Relaxed structures from a DFT study of a regular Al-O bond near the interface of Al2O3 on Si(001)

They can include metastable forms and reference structures, such as a clean host or a free molecule. Learned potentials proposed many of the starting structures, and made any amorphous part.

A reaction's end (Al54H6O94Si104), relaxed in HSE06:
258
Lattice="10.8885 0 0 0 10.8885 0 0.0498 0.3116 31.9149" pbc="T T T"
O 1.484 4.267 0.029
O 4.067 7.098 0.106
Si 0.258 5.296 0.529
Si 5.135 5.926 0.53
Si 6.027 10.43 0.506
Si 8.38 2.579 0.558
Si 7.766 8.774 0.637
Si 10.712 0.443 0.69
Si 2.587 3.201 0.679
Si 3.064 8.253 0.697
Si 6.9 1.329 1.849
Si 1.419 6.957 1.798
Si 6.845 6.973 1.822
Si 1.466 1.556 1.942
Si 9.601 4.154 1.875
Si 9.528 9.692 1.882
Si 4.143 4.337 1.968
Si 4.338 9.669 1.99
Si 5.56 2.843 3.138
Si 8.251 5.594 3.145
Si 2.885 0.163 3.213
Si 0.083 8.317 3.159
Si 8.258 0.137 3.339
Si 0.056 2.855 3.313
Si 2.756 5.66 3.293
Si 5.588 8.265 3.35
Si 6.914 4.213 4.522
Si 9.616 6.953 4.537
Si 1.477 9.671 4.527
Si 4.212 1.535 4.574
Si 1.444 4.242 4.619
Si 9.627 1.492 4.668
Si 4.166 6.95 4.651
Si 6.942 9.632 4.675
Si 0.142 0.122 5.94
Si 5.565 0.155 5.943
Si 2.839 2.875 5.937
Si 0.09 5.612 5.937
Si 5.56 5.557 5.923
Si 2.819 8.337 5.95
Si 8.261 2.889 5.951
Si 8.314 8.282 5.981
Si 1.497 1.491 7.296
Si 6.926 1.506 7.312
Si 4.211 4.216 7.294
Si 9.643 4.237 7.298
Si 6.928 6.915 7.298
Si 1.478 6.954 7.3
Si 4.209 9.677 7.292
Si 9.686 9.656 7.306
Si 2.873 0.141 8.646
Si 8.321 0.139 8.644
Si 0.126 2.861 8.64
Si 2.86 5.584 8.642
Si 5.573 8.3 8.641
Si 5.565 2.87 8.654
Si 8.303 5.586 8.661
Si 0.147 8.313 8.665
Si 4.215 1.506 10.002
Si 9.672 1.497 10.024
Si 1.5 4.216 9.995
Si 6.954 4.213 9.997
Si 4.235 6.924 10.015
Si 9.672 6.958 10.004
Si 1.539 9.654 10
Si 6.964 9.653 9.99
Si 0.2 0.135 11.338
Si 5.628 0.171 11.313
Si 0.151 5.598 11.336
Si 2.844 2.844 11.361
Si 8.293 2.867 11.373
Si 5.637 5.577 11.364
Si 2.869 8.275 11.368
Si 8.319 8.297 11.373
Si 4.285 9.675 12.612
Si 4.279 4.168 12.66
Si 9.656 4.272 12.681
Si 1.508 6.903 12.745
Si 9.745 9.656 12.67
Si 1.494 1.497 12.761
Si 6.951 1.5 12.751
Si 7.008 6.907 12.765
Si 8.449 0.184 13.997
Si 0.066 2.92 14.044
Si 2.952 5.507 14.001
Si 5.657 8.379 13.981
Si 2.947 10.976 14.003
Si 5.552 2.841 14.133
Si 0.103 8.251 14.093
Si 8.369 5.543 14.187
Si 4.282 6.984 15.249
Si 1.534 9.646 15.31
Si 7.171 9.656 15.283
Si 1.588 4.127 15.355
Si 4.214 1.411 15.507
Si 9.59 1.629 15.495
Si 6.929 4.174 15.524
Si 9.705 6.928 15.621
Si 0.56 0.568 16.375
Si 5.942 0.205 16.584
Si 2.271 2.215 16.619
Si 5.84 5.938 16.625
Si 2.717 8.084 16.582
Si 0.585 5.746 16.687
Si 8.107 8.176 16.93
Si 7.963 2.639 17.059
O 1.642 6.947 17.091
O 6.953 7.024 17.181
O 6.92 1.303 17.495
H 4.779 9.477 17.71
O 5.642 9.962 17.7
H 0.215 0.252 17.791
H 5.119 5.405 17.797
O 3.503 8.641 17.876
O 0.402 5.041 18.154
O 2.177 2.314 18.289
O 8.566 8.856 18.312
O 8.272 3.279 18.489
O 4.907 0.957 19.236
H 4.68 1.89 19.169
Al 1.531 0.861 19.346
Al 0.909 3.651 19.279
O 1.441 10.035 19.333
Al 6.836 0.905 19.451
Al 3.61 8.25 19.56
O 8.648 0.637 19.652
O 0.233 2.052 19.685
O 2.323 4.674 19.718
O 5.305 7.583 19.722
Al 1.016 6.073 19.753
O 5.202 4.731 19.864
O 7.81 5.572 19.897
Al 8.557 9.665 19.895
Al 6.142 6.107 20.142
O 10.574 7.257 20.087
O 2.12 7.475 20.064
Al 7.695 3.747 20.186
O 6.8 10.159 20.272
O 6.604 2.356 20.414
Al 0.745 8.806 20.39
O 10.891 4.756 20.495
Al 4.209 0.276 20.725
O 2.632 1.044 20.737
Al 9.744 1.563 20.675
Al 3.746 4.461 20.679
Al 9.053 6.578 20.733
O 4.186 9.444 20.738
O 10.068 9.673 20.827
Al 5.942 8.766 20.968
O 8.001 8.097 21.076
O 9.061 3.12 21.254
O 4.023 3.027 21.683
O 6.077 6.575 21.878
O 5.183 0.76 22.088
O 10.515 0.939 22.121
Al 2.558 2.088 22.137
Al 5.798 2.535 22.136
O 6.881 4.064 22.133
O 3.36 5.553 22.098
O 1.375 3.383 22.246
Al 10.453 4.383 22.168
O 1.281 9.243 22.163
O 9.025 5.667 22.28
Al 10.525 10.04 22.55
Al 4.629 6.492 22.841
O 6.139 9.162 22.75
Al 8.116 8.435 22.878
O 7.333 1.688 23.008
Al 8.281 3.145 23.039
Al 6.623 10.959 22.992
Al 2.096 4.766 23.052
Al 7.182 5.575 23.149
O 0.642 5.699 23.063
O 9.91 8.329 23.212
O 3.916 7.978 23.327
O 8.277 10.203 23.28
Al 2.361 8.795 23.438
O 1.975 1.113 23.453
O 10.027 3.159 23.555
Al 0.202 1.695 23.724
O 5.234 2.754 24.019
Al 10.823 7.035 23.991
O 7.588 7.167 23.993
O 5.417 5.581 24.084
Al 4.921 9.217 24.302
O 10.613 10.838 24.316
O 7.908 4.367 24.372
O 2.887 4.09 24.451
O 1.401 7.889 24.625
O 3.17 9.896 24.609
O 5.73 10.831 24.596
Al 4.657 4.207 24.751
Al 9.006 10.464 24.885
Al 5.044 1.439 25.131
Al 2.127 0.482 25.154
O 10.21 6.17 25.398
O 0.94 2.013 25.507
Al 8.824 5.087 25.64
Al 7.315 7.685 25.676
O 5.631 8.308 25.683
O 3.412 1.609 25.75
O 8.472 9.038 25.755
Al 2.241 3.164 25.927
O 8.479 0.598 26.233
Al 1.899 8.404 26.277
O 4.407 4.345 26.523
O 7.676 6.125 26.485
O 1.418 10.196 26.454
O 5.828 2.033 26.611
O 1.797 4.929 26.577
O 3.391 7.449 26.803
O 9.819 4.245 26.859
Al 0.226 5.733 26.957
Al 3.332 5.711 27.116
Al 7.299 1.378 27.229
O 0.715 7.506 27.24
Al 8.165 9.759 27.41
Al 5.132 8.125 27.46
Al 4.667 2.869 27.714
O 7.178 8.3 27.736
Al 0.366 10.877 27.744
O 2.684 2.914 27.793
Al 9.632 2.987 28.033
O 9.893 9.734 27.973
O 7.923 2.653 28.215
Al 7.564 6.601 28.21
O 5.59 6.542 28.276
O 6.997 10.895 28.262
O 10.562 1.519 28.374
O 4.628 9.433 28.426
Al 10.572 8.148 28.534
O 9.372 6.906 28.599
O 0.473 5.228 28.717
O 4.377 1.358 28.814
O 3.267 5.287 28.896
O 1.756 10.947 28.931
Al 2.651 1.55 28.984
O 5.557 3.777 28.983
Al 1.86 4.202 28.95
Al 5.404 10.759 29.16
O 7.918 5.224 29.314
Al 4.962 5.4 29.438
Al 7.239 3.643 29.566
O 9.874 3.518 29.714
Al 9.768 5.412 29.654
O 1.602 2.688 29.941
O 0.525 8.598 29.912
Al 10.809 2.065 30.201
Al 1.392 9.942 30.38
O 5.701 10.932 30.865
O 0.396 0.426 31.046
O 5.538 5.555 31.034
O 7.53 3.168 31.182
O 10.288 6.011 31.192
H 8.24 8.719 31.169
H 3.444 2.901 31.503
O 2.631 9.602 31.48
O 9.79 1.977 31.892
